* rhombohedral perovskite lanthanum aluminate, -1.6% uniaxial strain along [0001]: r2SCAN average strain perpendicular to the loading direction 0.314 %
* GaAl5N6 (space group P3m1), -1% uniaxial strain along [0001]: r2SCAN average strain perpendicular to the loading direction 0.158 %